Simulation summary

| Formula | Theory | Remark | Adatom hop rate per path along the second-easiest diffusion direction at 25 °C [s⁻¹] | Adatom hop rate per path along the second-easiest diffusion direction at 100 °C [s⁻¹] | Adatom hop rate per path along the second-easiest diffusion direction at 250 °C [s⁻¹] | Adatom hop rate per path along the second-easiest diffusion direction at 400 °C [s⁻¹] |
|---|---|---|---|---|---|---|
| Ti adatom on W(100) | transition-state theory on r2SCAN+rVV10 | this method missed its lab check on barriers; the slab's magnetism may be an artefact | 3.9e-09 | 6.5e-05 | 4.2 | 2000 |
| individual Al adatom on Cu(110) at +3% (tensile) in-plane biaxial strain | transition-state theory on RPBE with r2SCAN+rVV10's prefactor | not checked against measurements; the adatom is metastable, as it's lower once it enters or rearranges the surface | 0.00028 | 0.52 | 2800 | 330000 |